Computed values

BeCd2ZnTe4 [R3m]; LAK; computed smallest valence-to-conduction band gap at the same k-point 1.719 eV
PdNiGaAl intermetallic [P4mm]; LDA; V/N 12.6 Å³ per atom
SrGa2Se4 (strontium gallium selenide) [I422]; PBEsol; direction-averaged hole mass mh (harmonic mean) 0.668 m_e; VRH shear modulus G 20.89 GPa; Hill-averaged Young's modulus 51.99 GPa; C11 51.04 GPa; C12 22.34 GPa; C13 18.11 GPa
Y3In3ZrTe8 (yttrium indium zirconium telluride) [R-3m]; PET-OMAD-S (machine-learned potential); C44 27.84 GPa; VRH Poisson's ratio 0.182; polycrystalline longitudinal sound velocity 3.110 km s⁻¹; vt (polycrystal) 1.938 km s⁻¹; elastic Debye temperature θD 198.9 K
ordered ZrS0.5Se1.5 [C2/m]; rVV10; density 4.914 g/cc; average distance from each atom to its closest neighbor 2.661 angstrom; a-axis lattice constant 13.87 angstrom; b-axis length 3.792 angstrom; c-axis lattice parameter 13.12 angstrom; conventional unit cell angle β 117.9 degrees
ordered MgSe0.6Te0.4 [Imm2]; PBEsol; direction-averaged hole mass mh (harmonic mean) 0.616 m_e; VRH shear modulus G 13.56 GPa; Hill-averaged Young's modulus 36.73 GPa; VRH Poisson's ratio 0.355; polycrystalline longitudinal sound velocity 4.127 km s⁻¹
MgCd2Se3 (magnesium cadmium selenide) [P-3m1]; PBEsol (remark: doubtful: the gap is so narrow that the bands may be crossed or inverted); computed smallest valence-to-conduction band gap at the same k-point 0.743 eV
Cd2HgS2Te [P3m1]; PBEsol; V/N 27.8 Å³ per atom